First-principles data

r2SCAN+rVV10 with HSE06 band edges gives an arsenic-for-germanium substitution in GeSiS3 [P2_1/c] a trap level E_t − E_v (+1/0) of 1.57 eV, a trap depth E_c − E_t (+1/0) of 1.33 eV, a trap level E_t − E_v (0/-1) of 1.64 eV and a trap depth E_c − E_t (0/-1) of 1.26 eV.
DD-RSH-CAM predicts that a missing sulfur atom in RbNaS (rubidium sodium sulfide) [P4/nmm] (remark: further charges may be stable) has a trap level E_t − E_v (+2/+1) of 2.07 eV, a trap depth E_c − E_t (+2/+1) of 2.70 eV, a trap level E_t − E_v (+1/0) of 3.32 eV and a trap depth E_c − E_t (+1/0) of 1.44 eV.
DD-RSH-CAM gives a niobium-for-zirconium substitution in Ca2ZrTiSi2O10 [P-1] (remark: further charges may be stable) a trap level E_t − E_v (+1/0) of 4.82 eV and a trap depth E_c − E_t (+1/0) of 2.12 eV.
r2SCAN with HSE06 band edges gives a zirconium-for-antimony substitution in Sb2(SO4)3 (antimony(III) sulfate) [P2_1/c] (atomic position 4e: 0.12, 0.2, 0.44) a trap level E_t − E_v (+1/0) of 4.16 eV, a trap depth E_c − E_t (+1/0) of 1.42 eV, a trap level E_t − E_v (0/-1) of 4.66 eV and a trap depth E_c − E_t (0/-1) of 0.92 eV.
DD-RSH-CAM gives a gold-for-tin substitution in cassiterite (stannic oxide) (remark: further charges may be stable) a trap level E_t − E_v (+1/0) of 2.51 eV, a trap depth E_c − E_t (+1/0) of 1.63 eV, a trap level E_t − E_v (0/-1) of 3.06 eV and a trap depth E_c − E_t (0/-1) of 1.08 eV.
r2SCAN+rVV10 with HSE06 band edges predicts that a magnesium interstitial in CaAl2Si2-type BaMg2As2 [P-3m1] (remark: further charges may be stable) has a trap level E_t − E_v (+2/+1) of 1.57 eV, a trap depth E_c − E_t (+2/+1) of 0.10 eV, a trap level E_t − E_v (+1/0) of 1.64 eV and a trap depth E_c − E_t (+1/0) of 0.03 eV.
DD-RSH-CAM gives interstitial Hg in cinnabar-type HgSe [P3221] (remark: further charges may be stable) a trap level E_t − E_v (+2/+1) of 1.42 eV, a trap depth E_c − E_t (+2/+1) of 0.06 eV, a trap level E_t − E_v (+1/0) of 1.47 eV and a trap depth E_c − E_t (+1/0) of 0.01 eV.
DD-RSH-CAM predicts that Nb on In's site in InNbO4 [P2/c] has a trap level E_t − E_v (+2/+1) of 4.10 eV, a trap depth E_c − E_t (+2/+1) of 1.85 eV, a trap level E_t − E_v (+1/0) of 4.74 eV, a trap depth E_c − E_t (+1/0) of 1.21 eV, a trap level E_t − E_v (0/-1) of 5.24 eV and a trap depth E_c − E_t (0/-1) of 0.71 eV.
r2SCAN predicts that a missing oxygen atom complexed with a missing silicon atom in sinoite (disilicon dinitride oxide) (remark: the host may rearrange around v_O–v_Si(+2); a lower state of v_O–v_Si(+2) may be missing) has a trap level E_t − E_v (+2/0) of 1.04 eV.
HSE06 predicts that Ca on Ti's site in Ca4TiN4 [P-1] (remark: further charges may be stable) has a trap level E_t − E_v (+2/-1) of 1.00 eV, a trap depth E_c − E_t (+2/-1) of 1.48 eV, a trap level E_t − E_v (-1/-2) of 1.00 eV and a trap depth E_c − E_t (-1/-2) of 1.48 eV.
r2SCAN with HSE06 band edges gives Mg on La's site in Sr2LaGaO5 [Fmmm] a trap level E_t − E_v (0/-1) of 1.11 eV and a trap depth E_c − E_t (0/-1) of 3.88 eV.
r2SCAN+rVV10 with HSE06 band edges gives a tin-for-indium substitution in InGa2Sb3 (indium gallium antimonide) [Cc] a trap level E_t − E_v (+1/0) of 0.64 eV and a trap depth E_c − E_t (+1/0) of 0.00 eV.
HSE06 gives copper at an interstitial site in barite-type strontium sulfate (remark: further charges may be stable) a trap level E_t − E_v (+2/+1) of 1.69 eV, a trap depth E_c − E_t (+2/+1) of 6.41 eV, a trap level E_t − E_v (+1/-1) of 5.39 eV and a trap depth E_c − E_t (+1/-1) of 2.70 eV.
HSE06 predicts that Sr on Zr's site next to Ta on Zr's site in monoclinic ZrO2 [P21/c] has a trap level E_t − E_v (-1/-2) of 4.91 eV and a trap depth E_c − E_t (-1/-2) of 0.29 eV.
HSE06 gives a chlorine-for-sulfur substitution complexed with a missing molybdenum atom in 2H-molybdenum disulphide a trap level E_t − E_v (0/-1) of 0.36 eV, a trap depth E_c − E_t (0/-1) of 1.08 eV, a trap level E_t − E_v (-1/-2) of 0.93 eV and a trap depth E_c − E_t (-1/-2) of 0.51 eV.
DD-RSH-CAM predicts that hydrogen at an interstitial site in L-Mg2NF has a trap level E_t − E_v (+1/-1) of 3.46 eV and a trap depth E_c − E_t (+1/-1) of 1.42 eV.
HSE06 predicts that interstitial H in NaSn2(PO4)3 [R-3c] has a trap level E_t − E_v (+1/-1) of 4.02 eV and a trap depth E_c − E_t (+1/-1) of 1.35 eV.
r2SCAN+rVV10 with HSE06 band edges predicts that antisite antimony on the aluminum sublattice in InAlSb2 (indium aluminum antimonide) [P-4m2] has a trap level E_t − E_v (+2/+1) of 0.21 eV, a trap depth E_c − E_t (+2/+1) of 1.05 eV, a trap level E_t − E_v (+1/0) of 0.62 eV and a trap depth E_c − E_t (+1/0) of 0.64 eV.
r2SCAN with HSE06 band edges predicts that a magnesium-for-indium substitution in InGa3N4 (indium gallium nitride) [P3m1] (remark: further charges may be stable) has a trap level E_t − E_v (0/-1) of 0.37 eV and a trap depth E_c − E_t (0/-1) of 1.49 eV.
HSE06 predicts that a missing yttrium atom in YTa3O9 (yttrium tantalum oxide) [P2_1/m] (remark: By its imaginary polar vibration the perfect crystal would distort at 0 K, and these numbers are for the undistorted form) has a trap level E_t − E_v (+1/-3) of 1.15 eV and a trap depth E_c − E_t (+1/-3) of 3.74 eV.
HSE06 gives interstitial Se in Mg2GeSe4 [Pnma] (remark: further charges may be stable) a trap level E_t − E_v (+2/0) of 0.50 eV, a trap depth E_c − E_t (+2/0) of 1.92 eV, a trap level E_t − E_v (0/-2) of 2.41 eV and a trap depth E_c − E_t (0/-2) of 0.02 eV.
HSE06 predicts that a chlorine-for-oxygen substitution in YScO3 (yttrium scandate) [Ibca] (Wyckoff position 16f (0.12, 0.11, 0.16)) has a trap level E_t − E_v (+1/0) of 4.84 eV, a trap depth E_c − E_t (+1/0) of 0.80 eV, a trap level E_t − E_v (0/-1) of 5.26 eV and a trap depth E_c − E_t (0/-1) of 0.37 eV.
HSE06 predicts that N on Te's site in Ba2OTe [P4/nmm] has a trap level E_t − E_v (+1/0) of 1.15 eV, a trap depth E_c − E_t (+1/0) of 1.45 eV, a trap level E_t − E_v (0/-1) of 2.02 eV and a trap depth E_c − E_t (0/-1) of 0.59 eV.
r2SCAN with HSE06 band edges gives a fluorine-for-oxygen substitution in KBaYSi2O7 [P2_1/c] (atomic position 4e: 0.26, 0.54, 0.63) a trap level E_t − E_v (+1/-1) of 5.27 eV and a trap depth E_c − E_t (+1/-1) of 1.22 eV.
r2SCAN with HSE06 band edges predicts that a missing silver atom in AgMg2InS4 (silver magnesium indium sulfide) [I-42m] (remark: further charges may be stable) has a trap level E_t − E_v (0/-1) of 0.56 eV and a trap depth E_c − E_t (0/-1) of 2.26 eV.
HSE06 predicts that Sb on Sn's site in Cu6SnWS8 [F-43m] has a trap level E_t − E_v (+1/0) of 1.02 eV, a trap depth E_c − E_t (+1/0) of 0.59 eV, a trap level E_t − E_v (0/-1) of 1.48 eV and a trap depth E_c − E_t (0/-1) of 0.12 eV.
HSE06 predicts that hydrogen at an interstitial site in Sm2O2(CN2) [P-3m1] (remark: 4f levels left out) has a trap level E_t − E_v (+1/-1) of 2.88 eV and a trap depth E_c − E_t (+1/-1) of 2.17 eV.
HSE06 predicts that a nitrogen-for-sulfur substitution in kermesite (antimony oxysulfide) (Wyckoff position 2i (0.49, 0.31, 0.2)) (remark: further charges may be stable) has a trap level E_t − E_v (0/-1) of 0.15 eV and a trap depth E_c − E_t (0/-1) of 1.81 eV.
HSE06 predicts that interstitial Ba in BaSiN2 [Cmce] (remark: further charges may be stable) has a trap level E_t − E_v (+2/+1) of 2.50 eV, a trap depth E_c − E_t (+2/+1) of 1.62 eV, a trap level E_t − E_v (+1/0) of 3.01 eV and a trap depth E_c − E_t (+1/0) of 1.11 eV.
r2SCAN with HSE06 band edges predicts that N on O's site in Sr3MgPtO6 [R-3c] has a trap level E_t − E_v (0/-1) of 2.12 eV and a trap depth E_c − E_t (0/-1) of 2.37 eV.
r2SCAN+rVV10 with HSE06 band edges gives a nitrogen-for-oxygen substitution in Au2(SeO3)2(SeO4) [Cmc2_1] (Wyckoff site 8b, x = 0.17, y = 0.28, z = 0.54) (remark: further charges may be stable) a trap level E_t − E_v (+1/0) of 1.75 eV and a trap depth E_c − E_t (+1/0) of 0.92 eV.
DD-RSH-CAM gives S vacancy in CsTmS2 [R-3m] (remark: further charges may be stable; 4f levels left out) a trap level E_t − E_v (+2/+1) of 2.45 eV, a trap depth E_c − E_t (+2/+1) of 1.23 eV, a trap level E_t − E_v (+1/0) of 3.37 eV and a trap depth E_c − E_t (+1/0) of 0.31 eV.